{"formula": "β-Si₃N₄(0001) surface with 6.0 OH and 6.0 NH groups per nm²", "case": "surface N atom (bonded to 3 Si; 1.2 Å below the surface's top heavy atom; one of 3 alike)", "xc": "HSE06 ΔSCF on r2SCAN+rVV10 geometries", "remark": "its lab check passed, but had no case like this; the surface is metastable, as it has a lower form", "binding energy Eb of the nitrogen 1s level with respect to the vacuum level on a scale anchored to one measured peak [eV]": 403.03, "N 1s BE shift from the substrate signal [eV]": 0.13}
{"formula": "SiO₂ (amorphous, 4.1 surface OH per nm²)", "case": "N atom (in C11H24N3Zr; bonded to H, 2 C and Zr; donating an H bond to O) of reacted ZrCp(NMe2)3 (turned into C11H24N3Zr (with H from the slab, on O)), adsorption density 0.69 nm⁻²", "xc": "r2SCAN ΔSCF on r2SCAN+rVV10 geometries", "remark": "its lab check passed, but had no case like this; one small patch, and a learned potential made the glass; the surface is metastable, as it has a lower form; other products may be lower", "N 1s XPS binding energy referred to the vacuum level of the surface before adsorption and calibrated to a single measured peak [eV]": 404.80}
{"formula": "bare Rh(111)", "case": "N atom (bonded to 2 H and C, and to Rh of the surface) of intact adsorbed aniline, coverage 1.01 per nm²", "xc": "RPBE ΔSCF on r2SCAN+rVV10 geometries", "remark": "its lab check passed, but had no case like this", "N 1s binding energy (referenced to the Fermi level, calibrated to one measured line) [eV]": 400.26}
{"formula": "bare NiAl (110) substrate", "case": "N atom (bonded to 3 C and Al) of intact adsorbed AlH3(NMe3), adsorption density 1.08 nm⁻²", "xc": "RPBE ΔSCF on r2SCAN+rVV10 geometries", "remark": "its lab check passed, but had no case like this; the hole is probably overscreened in this small cell", "N 1s binding energy (referenced to the Fermi level, calibrated to one measured line) [eV]": 401.52}
{"formula": "bare AlN(10-10)", "case": "N atom (bonded to 2 C and Si) of intact adsorbed SiH(NMe2)3, coverage 1.08 per nm²", "xc": "HSE06 ΔSCF on r2SCAN+rVV10 geometries", "remark": "its lab check passed, but had no case like this; at best metastable, as a reacted form is lower", "N 1s XPS binding energy referred to the vacuum level of the surface before adsorption and calibrated to a single measured peak [eV]": 405.18, "N 1s BE shift from the substrate signal [eV]": 4.06}
{"formula": "bare (0001)-oriented ruthenium surface", "case": "N atom (in N2; bonded to N, and to Ru of the surface) of reacted N2O (split into N2 (on Ru) and O (on Ru)), adsorption density 0.99 nm⁻²", "xc": "r2SCAN ΔSCF on r2SCAN+rVV10 geometries", "remark": "other products may be lower", "N 1s binding energy (referenced to the Fermi level, calibrated to one measured line) [eV]": 400.35}
{"formula": "bare C54-TiSi2(001)", "case": "N atom (bonded to H and 2 C, and to Ti of the surface) of intact adsorbed HNMe2, coverage 0.64 per nm²", "xc": "RPBE ΔSCF on r2SCAN+rVV10 geometries", "remark": "its lab check passed, but had no case like this; the thin slab distorts; the surface is metastable, as it has a lower form", "N 1s binding energy (referenced to the Fermi level, calibrated to one measured line) [eV]": 400.60}
{"formula": "bare (110)-oriented molybdenum surface", "case": "N atom (in C2H6N; bonded to 2 C, and to 2 Mo of the surface) of reacted Mo(NtBu)2(NMe2)2 (split into C10H24MoN3 (on Mo) and C2H6N (on Mo)), adsorption density 0.65 nm⁻²", "xc": "PBEsol ΔSCF on r2SCAN+rVV10 geometries", "remark": "its lab check passed, but had no case like this; other products may be lower", "N 1s binding energy (referenced to the Fermi level, calibrated to one measured line) [eV]": 398.65}
{"formula": "bare (111)-oriented iridium surface", "case": "N atom (bonded to 2 C and Sn; one of 2 alike) of intact adsorbed Sn(NMe2)4, adsorption density 0.98 nm⁻²", "xc": "RPBE ΔSCF on r2SCAN+rVV10 geometries", "remark": "its lab check passed, but had no case like this; partly dissociated, with a bond stretched by over 18%; at best metastable, as a reacted form is lower", "N 1s binding energy (referenced to the Fermi level, calibrated to one measured line) [eV]": 397.06}
{"formula": "hydroxylated monoclinic HfO₂(001) surface (7.6 bridging OH/nm²)", "case": "N atom (in C6H17HfN2O; bonded to 2 C and Hf; one of 2 alike) of the adsorbed product of the step O-Hf(NEtMe)3* + H2O → O-Hf(NEtMe)2(OH)* + HNEtMe (earlier: Hf(NEtMe)4 binds at O-H and loses NEtMe as HNEtMe), adsorption density 0.95 nm⁻²", "xc": "r2SCAN ΔSCF on r2SCAN+rVV10 geometries", "remark": "its lab check passed, but had no case like this; the product may have lower forms", "N 1s XPS binding energy referred to the vacuum level of the surface before adsorption and calibrated to a single measured peak [eV]": 402.26}
{"formula": "bare (0001)-oriented cobalt surface", "case": "N atom (bonded to 2 C and Si, and to Co of the surface) of intact adsorbed SiMe3(NMe2), adsorption density 1.19 nm⁻²", "xc": "r2SCAN ΔSCF on r2SCAN+rVV10 geometries", "remark": "its lab check passed, but had no case like this", "N 1s binding energy (referenced to the Fermi level, calibrated to one measured line) [eV]": 399.12}
{"formula": "amorphous Al₂O₃ sandwiched between TiN(001) electrodes with 5.2 additional O atoms/nm²", "case": "N atom (bonded to 4 Ti at 1.96 to 2.05 Å; 4.7 Å from the defect's centre; in the electrode's outer plane) at Al on Ti's site (2.0 Å into the amorphous Al2O3 from the electrode's outer plane) in a stack", "xc": "r2SCAN ΔSCF", "remark": "atoms' shifts narrowly missed their lab check; one small model of the interface; the stack has a lower, rebuilt form; includes a wider rearrangement of the stack; atoms move off their sites", "N 1s binding energy relative to the Fermi level, calibrated to one measured line [eV]": 396.04, "N 1s core-level shift relative to the mean binding energy inside the defect-free electrode [eV]": -1.25}
{"formula": "bare CoSi2(111), ending in a Si-Co-Si trilayer", "case": "N atom (in C6H16NSi; bonded to 2 C and Si, and to Si of the surface) of reacted SiH3(NiPr2) (split into C6H16NSi (on Co and Si) and H (on Co and Si)), coverage 0.91 per nm²", "xc": "RPBE ΔSCF on r2SCAN+rVV10 geometries", "remark": "its lab check passed, but had no case like this; other products may be lower", "N 1s binding energy (referenced to the Fermi level, calibrated to one measured line) [eV]": 398.42}
{"formula": "bare TiN(100)", "case": "N atom (in C6H18HfN3; bonded to 2 C and Hf) of the adsorbed product of the step Hf(NMe2)4 → Hf(NMe2)3* + NMe2*, coverage 0.86 per nm²", "xc": "PBEsol ΔSCF on r2SCAN+rVV10 geometries", "remark": "its lab check passed, but had no case like this; the program warned about the relaxation's electronic state; the product may have lower forms; the hole is probably overscreened in this small cell", "N 1s binding energy (referenced to the Fermi level, calibrated to one measured line) [eV]": 399.20, "N 1s BE shift from the substrate signal [eV]": 1.76}
{"formula": "bare Al(111)", "case": "N atom (bonded to 2 C and Hf, and to Al of the surface; one of 2 alike) of intact adsorbed Hf(NMe2)4, coverage 0.91 per nm²", "xc": "RPBE ΔSCF on r2SCAN+rVV10 geometries", "remark": "its lab check passed, but had no case like this", "N 1s binding energy (referenced to the Fermi level, calibrated to one measured line) [eV]": 398.74}
{"formula": "pseudomorphic Al0.25Ga0.75N on GaN(0001)", "case": "mean line of the regular N atoms inside the GaN in a stack", "xc": "PBEsol ΔSCF on HSE06 geometries", "remark": "one small model of the interface; the alloy is an ordered stand-in", "N 1s BE referenced to the GaN VBM (calibrated to a single experimental peak) [eV]": 396.17}
{"formula": "bare Si(100) p(2×2) surface with tilted dimers", "case": "N atom (bonded to 2 C and Si, and to Si of the surface; one of 2 alike) of intact adsorbed SiH(NMe2)3, adsorption density 0.85 nm⁻²", "xc": "HSE06 ΔSCF on r2SCAN+rVV10 geometries", "remark": "its lab check passed, but had no case like this; at best metastable, as a reacted form is lower", "N 1s XPS binding energy referred to the vacuum level of the surface before adsorption and calibrated to a single measured peak [eV]": 406.00}
{"formula": "gaseous 1,2,4-triazole", "case": "N atom (bonded to H, C and N), isolated-molecule calculation", "xc": "PBEsol ΔSCF on r2SCAN+rVV10 geometries", "binding energy Eb of the nitrogen 1s level with respect to the vacuum level on a scale anchored to one measured peak [eV]": 407.70, "nitrogen 1s core-electron binding energy shift (ΔCEBE) from N bonded to 3 H in gaseous NH₃ [eV]": 2.18}
{"formula": "bare W(110)", "case": "N atom (bonded to 2 H and C, and to W of the surface) of intact adsorbed aniline, coverage 0.88 per nm²", "xc": "RPBE ΔSCF on r2SCAN+rVV10 geometries", "remark": "its lab check passed, but had no case like this", "N 1s binding energy (referenced to the Fermi level, calibrated to one measured line) [eV]": 400.51}
{"formula": "F-terminated amorphous Al₂O₃ (7.2 F nm⁻²)", "case": "N atom (bonded to N) of intact adsorbed N2O, adsorption density 0.90 nm⁻²", "xc": "PBEsol ΔSCF on r2SCAN+rVV10 geometries", "remark": "its lab check passed, but had no case like this; one small patch, and a learned potential made the glass; the surface is metastable, as it has a lower form; less sure, as electrons probably drifted into a level that the hole pulls down", "N 1s XPS binding energy referred to the vacuum level of the surface before adsorption and calibrated to a single measured peak [eV]": 409.16}
{"formula": "bare Cu(111)", "case": "N atom (bonded to C) of intact adsorbed CN, coverage 1.14 per nm²", "xc": "PBEsol ΔSCF on r2SCAN+rVV10 geometries", "remark": "its lab check passed, but had no case like this", "N 1s binding energy (referenced to the Fermi level, calibrated to one measured line) [eV]": 396.55}
{"formula": "amorphous Al₂O₃ sandwiched between TaN(001) electrodes with 4.8 additional O atoms/nm²", "case": "N atom (bonded to 1 Al at 1.99 Å and 5 Ta at 2.19 to 2.28 Å; in the electrode's outer plane) in a stack", "xc": "PBEsol ΔSCF on r2SCAN geometries", "remark": "atoms' shifts narrowly missed their lab check; one small model of the interface; the stack has a lower, rebuilt form", "N 1s binding energy relative to the Fermi level, calibrated to one measured line [eV]": 397.97, "N 1s chemical shift from the mean binding energy in the electrode interior [eV]": -0.46, "initial-state contribution to the N 1s core-level shift relative to the mean line inside the electrode [eV]": -0.61, "final-state relaxation contribution to the N 1s binding-energy shift with respect to the average line inside the electrode [eV]": 0.15}
{"formula": "gaseous nitric acid (HNO3)", "case": "N atom (bonded to 3 O), isolated-molecule calculation", "xc": "RPBE ΔSCF on r2SCAN+rVV10 geometries", "binding energy Eb of the nitrogen 1s level with respect to the vacuum level on a scale anchored to one measured peak [eV]": 413.99, "nitrogen 1s core-electron binding energy shift (ΔCEBE) from N bonded to 3 H in gaseous NH₃ [eV]": 8.47}
{"formula": "clean (100) facet of the cubic polymorph of TaN (distorted structure)", "case": "surface N atom (bonded to 5 Ta; 0.6 Å below the surface's top heavy atom; one of 12 alike)", "xc": "RPBE ΔSCF on r2SCAN+rVV10 geometries", "remark": "its lab check passed, but had no case like this; the thin slab distorts; the surface is metastable, as it has a lower form; the slab is probably too thin, so it may be 0.4 eV off", "N 1s binding energy (referenced to the Fermi level, calibrated to one measured line) [eV]": 397.37, "N 1s BE shift from the substrate signal [eV]": -1.08}
{"formula": "bare InP(110)", "case": "N atom (in C6H18HfN3; bonded to 2 C and Hf; one of 2 alike) of the adsorbed product of the step Hf(NMe2)4 → Hf(NMe2)3* + NMe2*, coverage 0.68 per nm²", "xc": "HSE06 ΔSCF on r2SCAN+rVV10 geometries", "remark": "its lab check passed, but had no case like this; the product may have lower forms", "N 1s XPS binding energy referred to the vacuum level of the surface before adsorption and calibrated to a single measured peak [eV]": 403.22}
{"formula": "bare Ge(100), with buckled dimers (p(2×2))", "case": "N atom (in F2N; bonded to 2 F, and to Ge of the surface) of reacted NF3 (split into F2N (on Ge) and F (on Ge)), coverage 0.78 per nm²", "xc": "PBEsol ΔSCF on r2SCAN+rVV10 geometries", "remark": "other products may be lower; less sure, as electrons probably drifted into a level that the hole pulls down", "N 1s XPS binding energy referred to the vacuum level of the surface before adsorption and calibrated to a single measured peak [eV]": 406.17}
{"formula": "hydroxylated monoclinic ZrO2(-111), with 4.5 bridging OH per nm²", "case": "N atom (in C11H24HfN3; bonded to H, 2 C and Hf; donating an H bond to O) of reacted HfCp(NMe2)3 (turned into C11H24HfN3 (with H from the slab, on O)), coverage 0.75 per nm²", "xc": "PBEsol ΔSCF on r2SCAN+rVV10 geometries", "remark": "its lab check passed, but had no case like this; other products may be lower", "N 1s XPS binding energy referred to the vacuum level of the surface before adsorption and calibrated to a single measured peak [eV]": 403.99}